First-principles data

When the reaction Si-H* + SiCl4 → Si-SiCl3* + HCl (ligand exchange on a hydrogen-ended surface) on H/Si0.5Ge0.5(100)-(2×1) with 1 H on every dimer atom (1.22 nm² simulation cell) is calculated with r²SCAN+rVV10 (remark: not checked against measurements; one random arrangement of the alloy), the surface reaction barrier from the adsorbed reactant, E_act is 1.97 eV, the E_TS relative to separated reactants is 1.66 eV, the E_b,rev referenced to the adsorbed products is 1.39 eV and the effective energy barrier including the desorption step (largest climb from any state to any later state) is 1.97 eV. When an antipolar Pbca Hf0.5Zr0.5O2 (011) slab in vacuum (8 cation layers) (Miller indices referred to a 10.0 × 5.2 × 5.1 Å cell, alternating Hf and Zr planes, 6 H2O adsorbed per 73 Å² cell on each surface) is calculated with one-shot HSE06 on r²SCAN+rVV10 orbitals and geometries (remark: this method missed its lab check; some molecules are loosely bound and turn easily; sensitive to the arrangement of H; the k-mesh can miss a band edge), the ionization energy (IE) from the bulk VBM to the higher of the two faces' vacuum levels is 6.88 eV and the bulk-referenced ionization potential on the side with the lower vacuum level is 6.76 eV. When the reaction Si-O + H2S → Si-SH + H-O of one molecule with one Si-O bond in Si36O75H6 model of amorphous SiO2 with a 1:6 OH-to-Si ratio (one scissile bond of 1.63 Å selected for a low-lying transition state, with 4 O around the target Si and 2 Si around the leaving O, whose other bond is at 136° to it) is calculated with PBE0-D3(BJ) on r²SCAN+rVV10 geometries (remark: not checked against measurements; the glass is a bond-switching model), the energy of the molecular precursor state relative to the gas-phase molecule plus the empty glass is -0.43 eV. We ran r²SCAN+rVV10 on antipolar orthorhombic (Pbca) Hf0.25Zr0.75O2 with Si on 6.25% of the cation sites (stress-free, one quasi-random Zr23Hf7Si2O64 cell) and found that its volume per cation site is 33.06 Å^3. We ran DFT (r2SCAN) on N at a vacancy trap on the Si sublattice of Mo3Si [Pm-3n, no. 223] (N coordinated to 4 Mo, one Mo atom shifted from its own site onto the Si sublattice) (remark: rough, from a coarse k-mesh) and found that its defect relaxation volume is 3.3 Å^3. When heavily doped CdTe (F-43m) with 6.25% substitution of Cd by Cu ([Cu] = 9.0×10²⁰ cm⁻³) (neutral dopants in a periodic supercell, lattice constants fixed at the undoped r2SCAN+rVV10 values, without SOC) is calculated with LAK on r²SCAN geometries (remark: not checked against measurements), the distance of the Fermi level below the top of the valence band when as many holes are added to the undoped host's rigid bands is 0.197 eV and the N(E_F) of the undoped host with rigid bands at the same hole concentration is 7.2e+21 per eV per cm³. When the reaction HfH(NH2)(Cp)* → HfH(Cp)* + NH2* on Hf/N-terminated HfN(100) is calculated with rev-vdW-DF2 (remark: this method missed its lab check), the forward activation barrier from the adsorbed reactant is 1.29 eV. We ran ωB97M-V/SMD//B3LYP-D4 on the first intermediate in the aqueous cleavage of the Si-O bond of Si(CF3)(OH)2-OSiH3 (a cluster model of a low-k film or a silane's monolayer) by acid hydrolysis with H3O⁺ (3 further explicit waters, etchant at 1 mol/L, associative path; at this point: adduct) and found that its Si-O WBO (bond to leaving group) is 0.69, its partial charge on the central Si from IAO population analysis is 1.76 e and its leaving O atom charge (IAO) is -1.02 e. We ran transition-state theory on r²SCAN+rVV10 on the reaction O-H* + AlMe3 → O-AlMe2* + CH4 (first ligand exchange) on hydroxylated bixbyite Y2O3(111) with 3.1 bridging OH/nm² (1.94 nm² simulation cell) (remark: this method missed its lab check on barriers; a lower path may exist) and found that its log k (base 10, s⁻¹) referenced to the adsorbed state, T = 100 °C is -4.8, its log k (base 10, s⁻¹) referenced to the adsorbed state, T = 200 °C is -1.1, its log k (base 10, s⁻¹) referenced to the adsorbed state, T = 300 °C is 1.3 and its log k (base 10, s⁻¹) referenced to the adsorbed state, T = 400 °C is 3.0. We ran DFT (PBEsol) on Hf randomly substituted for Al in Al [Fm-3m, no. 225] (c = 2.9/100 per lattice site) and found that its root-mean-square displacement of atoms from their ideal lattice positions is 0.03 Å and its max. principal strain vs. ideal crystal of equal volume, any cell, ±2 % points is 0.5 %. When a short-circuited metal-ferroelectric-metal capacitor with (001)-oriented Pca21 Hf0.5Zr0.5O2 and RuAl(110) electrodes (8 cation planes thick, ordered alloy, CsCl-type RuAl strained to fit the film, abrupt single-domain model, polarization counted from cubic fluorite, with 1/2 O removed and 1/2 F added for each outermost cation at its top interface, polarized toward the top interface, at the interface that the polarization points toward) is calculated with r²SCAN+rVV10 (remark: not checked against measurements; the film reconstructed here), the number of contacts from film Zr to electrode Ru, normalized by interface area is 8.8 per nm², the shortest Zr(film)–Ru(electrode) distance is 2.59 Å, the average Zr(film)–Ru(electrode) contact distance is 3.18 Å, the number of contacts from film Hf to electrode Ru, normalized by interface area is 7.6 per nm², the shortest Hf(film)–Ru(electrode) distance is 2.70 Å and the average Hf(film)–Ru(electrode) contact distance is 3.04 Å. When a near-interfacial Si DB (three back bonds to C) with added O in model 3 of a stack of SiO2 on {0001}-oriented 4H-SiC (depth 0.7 Å in the 4H-SiC, SiO2 on Si-face (0001), interface 1) is calculated with hybrid DFT (HSE06) (remark: one site in one model; the passivant also bonds to other atoms; the defect moves or rebonds away from this site), the total spin magnetization in charge state +1 is 0.00 μB, the shortest interatomic distance from the O atom to a bonded neighbour, C, charge state +1 is 1.545 Å and the IAO charge of the O atom, charge state +1 is -0.62 e. We ran ωB97M-V/SMD//B3LYP-D4 on the reaction of the HF2⁻ anion with In(OH)2(H2O)–AsH2 (model compound for InAs) that cleaves the In–As linkage in water (3 additional explicit H₂O, etchant at 1 mol L⁻¹, path starting with binding of the new group at the metal center) (remark: this method missed its lab check; includes the metal's uptake of water; the metal may hold too few waters) and found that its free energy of intermediate 1 (bond not yet cleaved, new ligand other than water bound to the metal) at 25 °C with respect to the separated reactants is -28.8 kJ mol⁻¹ and its G(TS3, In-F forming) − G(separated reactants) at 25 °C is 43.9 kJ mol⁻¹. When Sc_Ti in TiSi2(111) (C54 phase, Si-terminated, site depth 4.7 Å) (shortest axis a, longest axis c) is calculated with RPBE on rescaled rev-vdW-DF2 geometries (remark: the same calculation in rev-vdW-DF2 missed its lab check on pure metals; the clean surface is partly reconstructed), the Sc_Ti defect formation energy with chemical potentials from solid Sc and solid Ti is 0.72 eV. We ran ωB97X-D3(BJ) on the gas-phase oxidative addition Mo(CH2CHCHCH2)2 + SiH4 → MoH(CH2CHCHCH2)2(SiH3) and found that its Mo Hirshfeld charge (first reactant) is 0.45 e, its d(Si–H) of the reacting bond in the second reactant is 1.48 Å, its Mayer bond order in reactant 2 of the Si–H bond involved in the reaction is 0.96 and its Hirshfeld atomic charge q(Si) in the second reactant is 0.29 e. We ran LAK on r²SCAN geometries on an O atom (bonded to 3 In and 1 Zn at 1.94 to 2.29 Å) in amorphous oxide with a metal composition of In:Ga:Zn = 2:1:3 (pristine, quenched model 6) (remark: such values missed their lab check; a learned potential made the glass) and found that its C_Q (e²qQ/h) of ¹⁷O is 3.23 MHz. We ran DFT (r2SCAN) on an In atom (bonded to 5 O; 3.78 Å from the defect) at an O vacancy holding one H (charge -1; as H on metal; the missing O was bonded to 1 In and 3 Zn; nearest metals Zn at 1.7 Å, Zn at 1.9 Å, Zn at 2.0 Å, In at 2.4 Å and Zn at 3.6 Å) in amorphous In-Ga-Zn oxide (In:Ga:Zn = 1:1:4) (remark: such values missed their lab check, which had only other elements; a learned potential made the glass; it may ionize in a larger cell; metals trap two of the electrons, and in HSE06 such forms are almost never as stable as charge +1; includes a lasting rearrangement of the glass) and found that its ¹¹⁵In quadrupolar coupling constant C_Q is -152 MHz and its EFG asymmetry parameter η is 0.85. We ran optB88-vdW//rev-vdW-DF2 on the reaction MoO2Cl2(g) + 9 SiH2I2(g) → MoSi2(s) + 2 SiI3OH(g) + 4 SiHI3(g) + SiCl2(g) + 6 H2(g) (remark: this method missed its lab check, putting depositions too far uphill) and found that its E_elec(products) − E_elec(reactants) is -2.56 eV, its ΔG at 200 °C with each gas at 1 bar is -3.72 eV, its ΔG at 300 °C with each gas at 1 bar is -3.95 eV and its ΔG at 400 °C with each gas at 1 bar is -4.21 eV. When the reaction N2(g) → N2* (addition to dangling bonds; one N atom bonds to each site) at two top atoms that face each other across a trough (bare Si and bare C) on otherwise H-covered (11-20) surface of 4H-SiC (1.07 nm² simulation cell) is calculated with r²SCAN+rVV10, the N-Si bond length of the newly formed bond in the product is 1.82 Å and the N-C bond length of the newly formed bond in the product is 1.58 Å. When a C atom (in C6H6N; bonded to N and 2 C) of reacted aniline (split into C6H6N (on Si) and H (on N)) on clean (10-10) surface of β-Si3N4 (adsorbate coverage of 0.76 per nm²) is calculated with r²SCAN on r²SCAN+rVV10 geometries (remark: other products may be lower), the initial-state Bader charge of C (no core hole) is 0.36 e. When the reaction of RuOF4 with HCOOH to form RuO(HCOO)F3 and HF in the gas phase is calculated with transition-state theory with Eckart tunneling on ωB97M-V//ωB97X-D3(BJ) (ωB97X-V for some structures) (remark: this method missed its lab check on rates; overstated, as the saddle lies below the reactants), the log10 k at 100 °C (high-pressure limit, k in cm³ molecule⁻¹ s⁻¹) is -12.0, the log10 k at 200 °C (high-pressure limit, k in cm³ molecule⁻¹ s⁻¹) is -12.5, the log10 k at 300 °C (high-pressure limit, k in cm³ molecule⁻¹ s⁻¹) is -12.8 and the log10 k at 400 °C (high-pressure limit, k in cm³ molecule⁻¹ s⁻¹) is -12.9. When Zn replacing Al in ordered In0.25Al0.75As [P-43m, no. 215] (ordered alloy) is calculated with hybrid DFT (HSE06) (remark: not checked against measurements), the maximum stable charge state is 0.00 e and the lowest thermodynamically stable charge state is -1 e. We ran DFT (r2SCAN) on Ir solute in NTa2 [P-31m, no. 162] (chemical potentials bounded by the elemental phases or spontaneous vacancy formation, competing compounds not considered) (remark: this method missed its lab check) and found that its Q (V_Ta mechanism, equilibrium, Ta-rich, from the most stable site) is 5.36 eV and its equilibrium activation energy Q for diffusion via Ta vacancies in the N-rich limit, measured from its lowest-energy site is 3.82 eV. When a bilayer of GaSe-type Ga2SSe (Se-Ga-Ga-S from the bottom) on SnS2 sliding from AbC AccA to AbC BaaB stacking (registry given bottom first, anions in caps, strained to a shared lattice constant a) is calculated with rev-vdW-DF2 (remark: not checked against measurements), the lattice parameter a is 3.685 Å, the change in the potential step ΔV = V(vacuum above) − V(vacuum below) is -87.5 mV and the switchable out-of-plane polarization P_2D (half the absolute change in dipole per area) is 0.387 pC/m. We ran hybrid DFT (HSE06) on a Fe–Sn defect pair (Fe(Ga)–Sn(Ga)) in GaN (charge +1, spin 5/2, about Cs symmetry, nucleus: Sn with 4 N at 2.03 to 2.04 Å, part of the defect, 3.24 Å from the atom with the most spin) and found that its Voronoi spin population of the atom is 0.007 electrons, its s-orbital spin population in the atom's PAW sphere is 0.002 electrons, its atomic p spin population ρ_p (PAW sphere) is 0.004 electrons, its d-orbital spin population in the atom's PAW sphere is 0.004 electrons and its f-orbital spin population in the atom's PAW sphere is 0.002 electrons. We ran ωB97X-D3(BJ) on the pre-reaction complex of the gas-phase protolysis RuF5 + H2O2 → Ru(OOH)F4 + HF (quartet state) and found that its d(Ru–F) for the bond broken by the reaction is 2.09 Å, its Mayer bond order (MBO) of the Ru–F bond cleaved during the reaction is 0.35, its d(H–O) for the bond broken by the reaction is 1.32 Å, its Mayer bond order (MBO) of the H–O bond cleaved during the reaction is 0.38, its r(Ru–O) for the bond made in the reaction is 3.68 Å and its Mayer bond order (MBO) of the Ru–O bond created during the reaction is 0.00. When the band of the bend of OH bonded to three Al (the lower in wavenumber of 2 such; 3 modes per cell) at the reacting site before the step O-H* + SiMe3(NMe2) → O-SiMe3* + HNMe2 on hydroxylated α-Al2O3(1-102), with 4.1 terminal OH and 4.1 bridging OH per nm² (1.2 nm² cell) is calculated with rev-vdW-DF2 (remark: such values missed their lab check in r2SCAN+rVV10), the harmonic band position averaged over modes with intensities as weights is 1085 cm^-1. When randomly placed F atoms on N sites in ZrN [Fm-3m] (12.0 per 100 lattice sites, or 24% of the N sites) is calculated with LDA on PBEsol geometries (remark: many defects may have changed form on relaxing), the density of states at the Fermi level is 0.38 states/(eV atom). When Si-H bond cleavage in SiH(SiH3)2-H (Si cluster model) by aqueous HF (associative attack at 1 molar etchant, with 2 more water molecules included explicitly) is calculated with DLPNO-CCSD(T)/CBS//B3LYP-D4 plus ωB97M-V/SMD solvation (remark: this method missed its lab check), the free energy of the pre-reaction complex with respect to the isolated reactants at 25 °C is 30.9 kJ mol⁻¹, the Gibbs energy change at 25 °C on going from the separated reactants to transition state 1 (Si-F formation accompanied by 2 H transfers) is 134.4 kJ mol⁻¹, the G_rel of the intermediate (adduct, 25 °C, separated reactants as reference) is 128.4 kJ mol⁻¹ and the ΔG of the product complex vs. separated reactants (25 °C) is -28.2 kJ mol⁻¹. We ran rev-vdW-DF2 on MoO2F2* dissociation to MoOF2* + O* on B/Mo(110) with 23.2 B atoms/nm² (periodic surface cell of 1.12 square nanometres) and found that its zero-point energy correction to the forward activation energy is -0.01 eV. We ran PBEsol ΔSCF on r²SCAN+rVV10 geometries on an N atom (in C6H18HfN3; bonded to 2 C and Hf) of the adsorbed product of the step O-H* + HfCp(NMe2)3 → O-Hf(NMe2)3* + CpH on surface-hydroxylated m-HfO2(-111) (2.3 OH_t and 2.3 OH_br per nm²) (adsorbate coverage of 0.76 per nm²) (remark: not checked against measurements; the product may have lower forms) and found that its nitrogen 1s core-electron binding-energy shift relative to N bonded to 2 C and Hf in gaseous HfCp(NMe2)3, averaged over 3 such atoms is -0.21 eV. When a slab model of the monoclinic HfO2 (001) surface (P21/c, free-standing, 6 cation layers) (bare 2×1 supercell of 53 Å² with 1 Y substituting for Hf and 1 interstitial H, dopants in cation layer 2 from the surface) is calculated with one-shot HSE06 on r²SCAN+rVV10 orbitals and geometries (remark: not checked against measurements; includes a move of the H to the surface; the k-mesh can miss a band edge), the ionization energy of the surface near the dopants is 7.15 eV, the ionisation energy of the far face is 8.17 eV, the electron affinity χ on the dopant side is 2.32 eV, the electron affinity E_ea of the film face away from the dopants is 3.34 eV and the calculated energy band gap (counting any surface states) is 4.82 eV.